According to ωB97X-D3(BJ), gaseous PdCl2(PMe3) (name: dichloro(trimethylphosphine)palladium) has a center-to-ligand d_min(Pd–Cl) of 2.253 Å, a max. central atom-ligand distance d(Pd-Cl) of 2.268 Å, a r(Pd-P) of 2.156 Å, an angle subtended at Pd by two Cl atoms of 175 °, a smallest Cl–Pd–P bond angle of 88 ° and a maximum Cl–Pd–P valence angle of 96 °.